Task: estimate the HSE06 result for CoZnO3 [#2].
Answer: calculated band gap 2.42 eV

Q: What does HSE06 give for Zr2BeCaN4 [#63]?
A: The calculated band gap is 1.42 eV.

Q: What does r2SCAN give for IrCaLiH6 [#216]?
A: The calculated band gap is 3.89 eV.

Task: estimate the r2SCAN result for Au3AgSc [#8].
Answer: calculated band gap 0.00 eV

Q: What does HSE06 give for AgICl [#12]?
A: The calculated band gap is 0.19 eV.

Task: estimate the HSE06 result for Cs2U(PO4)2 [P-3m1].
Answer: calculated band gap 3.33 eV

Task: estimate the HSE06 result for RuPS [#14].
Answer: calculated band gap 1.24 eV

Task: estimate the HSE06 result for FeP3O9 [P212121].
Answer: calculated band gap 4.42 eV

Task: estimate the r2SCAN result for PbPd2Lu2 [#127].
Answer: calculated band gap 0.00 eV

Task: estimate the HSE06 result for TiMn2Na2Se6 [#12].
Answer: calculated band gap 0.63 eV

Q: What does HSE06 give for ThTe [#221]?
A: The calculated band gap is 0.00 eV.

Task: estimate the HSE06 result for ScLi2IO6 [#146].
Answer: calculated band gap 4.67 eV

Task: estimate the r2SCAN result for SnCuY [#129].
Answer: calculated band gap 0.00 eV

Task: estimate the HSE06 result for Ru3NiLa2 [#166].
Answer: calculated band gap 0.00 eV

Q: What does HSE06 give for C11H8AgN3O3S [#2]?
A: The calculated band gap is 3.80 eV.

As measured, Cs3BAs2 (monoclinic) has a band gap of 1.8 eV (single crystal).
Task: estimate the HSE06 result for Cs3BAs2 [#15].
Answer: calculated band gap 2.29 eV

Task: estimate the r2SCAN result for Fe8MnHf3 [#160].
Answer: calculated band gap 0.00 eV

Q: What does r2SCAN give for CdLaPO [#166]?
A: The calculated band gap is 1.61 eV.

Task: estimate the HSE06 result for IrAgO4 [#2].
Answer: calculated band gap 0.77 eV

Task: estimate the r2SCAN+U result for Mg14CuCaO16 [#47].
Answer: calculated band gap 1.83 eV

Q: What does HSE06 give for LiSb3O4I2 [#38]?
A: The calculated band gap is 2.14 eV.

Task: estimate the r2SCAN+rVV10 result for RbK6O2 [Ibam].
Answer: calculated band gap 0.00 eV

Task: estimate the HSE06 result for LuRb3Cl6 [#148].
Answer: calculated band gap 6.52 eV

Task: estimate the HSE06 result for V5P6O22 [#14].
Answer: calculated band gap 0.00 eV

Task: estimate the HSE06 result for PaSr2Cs3S6 [#12].
Answer: calculated band gap 3.45 eV

Task: estimate the HSE06 result for Tm6SeO12 [#148] (remark: 4f levels left out).
Answer: calculated band gap 3.85 eV

Task: estimate the HSE06 result for CdBaRb2Sb2 [#26].
Answer: calculated band gap 0.73 eV

Task: estimate the r2SCAN result for Y5LiS8 [#82].
Answer: calculated band gap 2.40 eV

Task: estimate the HSE06 result for CsSrUBr6 [P-31c].
Answer: calculated band gap 3.31 eV

Task: estimate the HSE06 result for PuHgLiO5 [#15].
Answer: calculated band gap 2.54 eV

Task: estimate the HSE06 result for C11H13ClN2O [#2].
Answer: calculated band gap 3.98 eV

Q: What does HSE06 give for TlHgRbTe [#216]?
A: The calculated band gap is 1.74 eV.